- SiHI3(a) → SiHI2(a) + I(a) on the Si-terminated (111) face of TiSi2, Strukturbericht C54: harmonic transition-state theory on r²SCAN+rVV10//rev-vdW-DF2 (remark: the same calculation in rev-vdW-DF2 missed its lab check on barriers) log10 k_fwd (s⁻¹) at 200 °C 9.3, log10 k_fwd (s⁻¹) at 300 °C 9.8, log10 k_fwd (s⁻¹) at 400 °C 10.3, log10(k_rev/s⁻¹) at 300 °C, per site at unit coverages 0.2, common logarithm of the reaction probability per molecule striking the surface from the gas at 300 °C -2.2
- the reaction Al(Me-amd)(CH3)2* → Al(Me-amd)(CH3)* + CH3* on Rh(111), Me-amd: N,N'-dimethylacetamidinate: harmonic transition-state theory on r²SCAN+rVV10//rev-vdW-DF2 (remark: the same calculation in rev-vdW-DF2 missed its lab check on barriers; the slab's lower magnetic state isn't used) log10 k_fwd (s⁻¹) at 200 °C 10.0, log10 k_fwd (s⁻¹) at 300 °C 10.5, log10 k_fwd (s⁻¹) at 400 °C 10.8, log10(k_rev/s⁻¹) at 300 °C, per site at unit coverages 5.9, common logarithm of the reaction probability per molecule striking the surface from the gas at 300 °C 0.0
- splitting of chemisorbed Mo(OH) into a molybdenum adatom and adsorbed OH on Mo(110): harmonic transition-state theory on r²SCAN+rVV10//rev-vdW-DF2 (remark: the same calculation in rev-vdW-DF2 missed its lab check on barriers) log10 k_fwd (s⁻¹) at 200 °C 10.1, log10 k_fwd (s⁻¹) at 300 °C 10.5, log10 k_fwd (s⁻¹) at 400 °C 10.9, log10(k_rev/s⁻¹) at 300 °C, per site at unit coverages 6.8
- reaction chain-C6* → CCCCC* + C* on Al-terminated θ-CuAl2(001), chain-C6: a chain of bare carbon atoms: harmonic transition-state theory on r²SCAN+rVV10//rev-vdW-DF2 (remark: the same calculation in rev-vdW-DF2 missed its lab check on barriers; the surface itself rearranges) log10 k_fwd (s⁻¹) at 200 °C -3.8, log10 k_fwd (s⁻¹) at 300 °C -0.9, log10 k_fwd (s⁻¹) at 400 °C 1.2, log10(k_rev/s⁻¹) at 300 °C, per site at unit coverages -1.2
- Ir(CH2CHCH2)(CO)2(ads) → Ir(CO)2(ads) + CH2CHCH2(ads) on Ir(211): harmonic transition-state theory on optB88-vdW//rev-vdW-DF2 (remark: the same calculation in rev-vdW-DF2 missed its lab check on barriers) log10 k_fwd (s⁻¹) at 200 °C 9.3, log10 k_fwd (s⁻¹) at 300 °C 10.0, log10 k_fwd (s⁻¹) at 400 °C 10.5, log10(k_rev/s⁻¹) at 300 °C, per site at unit coverages 3.3
- dissociation of adsorbed C2H5 into CH3CH* and H* on Si-terminated Mo3Si(110): harmonic transition-state theory on RPBE//rev-vdW-DF2 log10 k_fwd (s⁻¹) at 200 °C 2.8, log10 k_fwd (s⁻¹) at 300 °C 4.5, log10 k_fwd (s⁻¹) at 400 °C 5.7, log10(k_rev/s⁻¹) at 300 °C, per site at unit coverages 11.7
- CCHCHCCHC(ads) → CCHCHC(ads) + CHC(ads) on Ru(0001): harmonic transition-state theory on r²SCAN+rVV10//rev-vdW-DF2 (remark: the same calculation in rev-vdW-DF2 missed its lab check on barriers) log10 k_fwd (s⁻¹) at 200 °C 2.2, log10 k_fwd (s⁻¹) at 300 °C 4.2, log10 k_fwd (s⁻¹) at 400 °C 5.6, log10(k_rev/s⁻¹) at 300 °C, per site at unit coverages 2.2
- dissociation of adsorbed CH2 into adsorbed CH and H on Pt(111): harmonic transition-state theory on r²SCAN+rVV10//rev-vdW-DF2 (remark: the same calculation in rev-vdW-DF2 missed its lab check on barriers) log10 k_fwd (s⁻¹) at 200 °C 13.0, log10 k_fwd (s⁻¹) at 300 °C 13.1, log10 k_fwd (s⁻¹) at 400 °C 13.1, log10(k_rev/s⁻¹) at 300 °C, per site at unit coverages 5.3
- CH3C(C)C(C)CH3* → 2 CH3CC* on the Ru/Si-terminated (110) surface of CsCl-type RuSi: harmonic transition-state theory on optB88-vdW//rev-vdW-DF2 (remark: the same calculation in rev-vdW-DF2 missed its lab check on barriers) log10 k_fwd (s⁻¹) at 200 °C -4.4, log10 k_fwd (s⁻¹) at 300 °C -1.1, log10 k_fwd (s⁻¹) at 400 °C 1.2, log10(k_rev/s⁻¹) at 300 °C, per site at unit coverages 4.8
- dissociation of adsorbed CH3CH2CH2 into CH3CH2CH* and H* on Si-terminated TaSi2(10-12): harmonic transition-state theory on RPBE//rev-vdW-DF2 log10 k_fwd (s⁻¹) at 200 °C 5.0, log10 k_fwd (s⁻¹) at 300 °C 6.4, log10 k_fwd (s⁻¹) at 400 °C 7.3, log10(k_rev/s⁻¹) at 300 °C, per site at unit coverages 9.4
- CHCHCCHCH(ads) → CHCHCCH(ads) + CH(ads) on Cu(111): harmonic transition-state theory on RPBE//rev-vdW-DF2 log10 k_fwd (s⁻¹) at 200 °C -8.5, log10 k_fwd (s⁻¹) at 300 °C -4.7, log10 k_fwd (s⁻¹) at 400 °C -2.0, log10(k_rev/s⁻¹) at 300 °C, per site at unit coverages 7.3
- the reaction Mo(CO)3* → Mo(CO)2* + CO* on Si-terminated tetragonal MoSi2(112): harmonic transition-state theory on r²SCAN+rVV10//rev-vdW-DF2 (remark: the same calculation in rev-vdW-DF2 missed its lab check on barriers) log10 k_fwd (s⁻¹) at 200 °C 4.5, log10 k_fwd (s⁻¹) at 300 °C 5.9, log10 k_fwd (s⁻¹) at 400 °C 6.9, log10(k_rev/s⁻¹) at 300 °C, per site at unit coverages 11.0
- reaction Al(CH3CH(CH2)CH3)(acac)* → Al(CH3CH(CH2)CH3)* + acac* on Al-terminated RuAl(100), acac: acetylacetonate: harmonic transition-state theory on optB88-vdW//rev-vdW-DF2 (remark: the same calculation in rev-vdW-DF2 missed its lab check on barriers; DFT didn't follow the whole path) log10 k_fwd (s⁻¹) at 200 °C -8.6, log10 k_fwd (s⁻¹) at 300 °C -4.5, log10 k_fwd (s⁻¹) at 400 °C -1.6, log10(k_rev/s⁻¹) at 300 °C, per site at unit coverages 12.3
- the reaction (Cp)* → cyclo[CCHCHCHCH]* + H* on Co/Si-terminated CoSi2(110): harmonic transition-state theory on rev-vdW-DF2 (remark: this method missed its lab check on barriers) log10 k_fwd (s⁻¹) at 200 °C 2.4, log10 k_fwd (s⁻¹) at 300 °C 4.4, log10 k_fwd (s⁻¹) at 400 °C 5.9, log10(k_rev/s⁻¹) at 300 °C, per site at unit coverages 5.7
- reaction HI* + O* → OH* + I* on Al/Co-terminated CoAl(110): harmonic transition-state theory on rev-vdW-DF2 (remark: this method missed its lab check on barriers; no saddle was found on the path) log10 of the forward reaction rate per site in s⁻¹ at unit coverages and 200 °C 12.4, log10 of the forward reaction rate per site in s⁻¹ at unit coverages and 300 °C 12.6, log10 of the forward reaction rate per site in s⁻¹ at unit coverages and 400 °C 12.8, log10(k_rev/s⁻¹) at 300 °C, per site at unit coverages 0.0
- SiCl3N(CH3)2_ads → SiCl2N(CH3)2_ads + Cl_ads on silicon-terminated tetragonal WSi2(112): harmonic transition-state theory on optB88-vdW//rev-vdW-DF2 (remark: the same calculation in rev-vdW-DF2 missed its lab check on barriers) log10 k_fwd (s⁻¹) at 200 °C 5.1, log10 k_fwd (s⁻¹) at 300 °C 6.4, log10 k_fwd (s⁻¹) at 400 °C 7.3, log10(k_rev/s⁻¹) at 300 °C, per site at unit coverages -5.7, common logarithm of the reaction probability per molecule striking the surface from the gas at 300 °C -3.5